At the PBEsol level, SbInF₆ [R3̄, No. 148] shows a total (electronic + ionic) dielectric constant of 9.4.
According to r2SCAN, ZrCoGe₂Si₂ [R3m, No. 160] has a bulk resistivity × MFP, c direction of 16.42 10⁻¹⁶ Ω m².